Computed values

SnN2 (Pa-3) (wavelength: 232) was studied in HSE06 with independent particles, where its absorption coefficient at 232 nm on HSE06's bands equals 38.06 per μm and its electronic permittivity by independent particles on HSE06's bands equals 6.14.